formula & case & functional & remark & ΔE$_B$(Ga 2p) with respect to the pristine-film Ga average [eV] \\
\hline
low-density amorphous structure of InGaZnO$_4$ at 4.75 grams per cubic centimetre & Ga atom (neighbours O at 1.80, 1.89 and 1.99 Å; H at 1.59 Å; nearest metal Zn at 3.20 Å; 1.59 Å from the defect) at an O vacancy holding one H (charge -1; as H on metal; the missing O was bonded to 2 In, 1 Ga and 1 Zn; nearest metals Ga at 1.7 Å, Zn at 2.6 Å, In at 2.6 Å, In at 3.0 Å and Zn at 3.4 Å) & r²SCAN ΔSCF & not checked against measurements; a learned potential made the glass; it may ionize in a larger cell; metals trap two of the electrons, and in HSE06 such forms are almost never as stable as charge +1; includes a lasting rearrangement of the glass; without the cell's charged background, about 0.2 eV higher per unit of positive charge & -0.26 \\